Simulation summary

crystal	space group	system	expt.	functional	remark	electron effective mass [electron masses]
ZnCaSe2	P3m1, No. 156	-	-	WC	-	0.14
ordered Sc0.5Al0.5N	P-4m2, No. 115	biaxially strained by +1.5% in the (100) plane	-	GLLB-SC	-	0.66
BeZnSe2	R3m	-	-	DFT-r2SCAN	doubtful	0.36
beryllium molybdate	I-4, No. 82	-	-	optB86b-vdW	doubtful	3.68
hawleyite (cadmium sulphide)	-	pressurized to 6 GPa	CdS (wurtzite, P63mc) at ambient pressure: electron mass 0.205 m_e (single crystal, exciton magneto-absorption)	DFT-PBE	-	0.13
GaInN2	R-3m	-	-	DFT-PBEsol	-	0.28
B2NP	Amm2	-	-	GFN1-xTB (tight binding)	-	0.72
rocksalt calcium telluride	Fm-3m, No. 225	pressurized to 1.5 GPa	-	DFT-r2SCAN	-	0.35
BaTe3	P-421m	-	-	DFT (LDA)	doubtful: the cells may differ in a second way, such as a distortion that only some of them made, so their differences needn't come from the stated change	0.16
stishovite (silica)	-	-	SiO2 (amorphous): electron mass 0.5 m_e (film, tunnelling effective mass, thermally grown thin oxide, Fowler-Nordheim tunnelling)	DFT-PBEsol	-	0.44
BaMg2Sb2	P-3m1	at 1.5 GPa	-	LAK	-	0.36
sodium oxide	Fm-3m, No. 225	pressurized to 5 GPa	-	DFT-PBEsol	-	0.33
Bi2Mg2Ca	P-3m1, No. 164	pressurized to 4 GPa	-	DFT (LDA)	-	0.29
cubic aluminum phosphide	-	+2.4% strain along the [001] axis, no transverse cell relaxation	-	r²SCAN+D4	-	0.33
ordered Sn0.5Si0.5O2	Cmmm, No. 65	-	-	DFT-PBEsol	-	0.27
potassium telluride	Fm-3m, No. 225	+2% (001) biaxial strain, out-of-plane dimension fixed	-	DFT-PBEsol	-	0.29
ordered In0.75Al0.25N	R-3m, No. 166	-	-	rev-vdW-DF2	-	0.10
ordered Ga0.5Al0.5P	P-4m2, No. 115	+2% (001) biaxial strain, out-of-plane dimension fixed	-	LDA+SOC	-	0.29
AlGa2As3	I-4m2, No. 119	-	-	DFT-PBE	-	0.06
ZnHg2S3	P3m1, No. 156	-	-	DFT-r2SCAN	-	0.06
InScGaN3	I4mm, No. 107	-	-	DFT-r2SCAN	doubtful	0.38
sodium zinc fluoride	Pm-3m, No. 221	-	-	DFT-PBEsol	-	0.46
cubic zinc telluride	-	biaxially strained by -3.6% in the (001) plane	unstrained ZnTe (F-43m): electron mass 0.124 m_e	optB86b-vdW	-	0.08
zincblende cadmium telluride	-	pressurized to 4.5 GPa	CdTe (F-43m) at ambient pressure: electron mass 0.1 m_e (298 K)	DFT-PBE	-	0.07